Calculations on BaSiN2 [I-42d] with MACE-MPA-0 (machine-learned potential) yield a compression modulus of 120 GPa.
With SevenNet-l3i5 (machine-learned potential), we obtain for Y3PdZn2Al3 [P-62m] a compression modulus of 78 GPa.
With PET-OMAD-S (machine-learned potential), we obtain for Sn3InN [Pm-3m] a compression modulus of 64 GPa.
Calculations on TaMo6 [R-3m] with EAM (force field) yield a compression modulus of 258 GPa.
With DFT (PBEsol), we obtain for CoAu2In [Pmmm] a compression modulus of 147 GPa.
Calculations on La2Zr2S7 [Fd-3m] with SevenNet-0 (machine-learned potential) yield a compression modulus of 74 GPa.
With DFT (PBEsol), we obtain for RbNaRhF6 [P312] a compression modulus of 22 GPa.
With PET-MAD-S 1.6+D3(BJ) (machine-learned potential), we obtain for WMoAs2Br2 [P3m1] a compression modulus of 52 GPa.
Calculations on Ca3Mg2Li2P4 [P-3m1] with DFT (PBEsol) yield a compression modulus of 56 GPa.
With PET-OMat-S (machine-learned potential), we obtain for YPd2 [Fd-3m] a compression modulus of 114 GPa.
With MACE-MPA-0 (machine-learned potential), we obtain for La2Si2O7 [C2/m] a compression modulus of 112 GPa.
With hybrid DFT (HSE06), we obtain for Mg2ZrRu4Ge [P4/mmm] a compression modulus of 182 GPa.
With SevenNet-0 (machine-learned potential), we obtain for MAX-phase Cr2AlC a compression modulus of 179 GPa. When Cr2AlC (P63/mmc) is measured, the bulk modulus is 166 GPa (anvil cell compression).
With DFT (r2SCAN), we obtain for Y2CuO4 [I4/mmm] a compression modulus of 161 GPa.
Calculations on Pt5Cd [Cmmm] with SevenNet-l3i5 (machine-learned potential) yield a compression modulus of 213 GPa.
Calculations on SmPdGe [Cmcm] with PET-OMat-S (machine-learned potential) yield a compression modulus of 88 GPa.
With DFT (r2SCAN), we obtain for V4ZnC2As [P-6m2] a compression modulus of 182 GPa.
With MACE-MPA-0 (machine-learned potential), we obtain for InGa3As3Sb [R3m] a compression modulus of 48 GPa.
Calculations on HfPdMn [I4mm] with DFT (PBEsol) (remark: not the ground state) yield a compression modulus of 146 GPa.
Calculations on Lu2CrAlO6 [P4/mmm] with CHGNet 0.3.0 (machine-learned potential) (remark: not the ground state) yield a compression modulus of 195 GPa.
With DFT (r2SCAN), we obtain for Mn2SeTe [P3m1] (remark: not the ground state) a compression modulus of 48 GPa.
Calculations on TaW4Mo4 [I4/mmm] with DFT (r2SCAN) yield a compression modulus of 287 GPa.
With DFT (r2SCAN), we obtain for TaCo [Pnma] a compression modulus of 244 GPa.
With DFT (PBEsol), we obtain for ZrNiSi2 [Cmcm] a compression modulus of 171 GPa.